DFT results

Formula	Symmetry	Case	Method	Theoretical HOMO-LUMO gap [eV]
SnSb₂Te₄	R-3m	Ga_Sb, 1 out of 8	r²SCANh	0.295